Q: What does r²SCAN give for Ag2Ga2Se3Te [C2]?
A: The calculated direct gap E<sub>g</sub>,dir is 0.805 eV.

Task: estimate the HSEsol result for As2 Ir1 [P2<sub>1</sub>/c] (cell parameters taken from CoAs<sub>2</sub>).
Answer: calculated direct gap E<sub>g</sub>,dir 1.767 eV

Q: What does HSE06 give for Ag2 Pb1 S2 Se2 Ti1 [C2] (remark: doubtful: it relaxed to a cell whose proportions differ from the given one's by over 8%)?
A: The calculated direct gap E<sub>g</sub>,dir is 2.086 eV.

Q: What does rVV10 give for Hf3Se3S2Te [P1]?
A: The calculated direct gap E<sub>g</sub>,dir is 1.065 eV.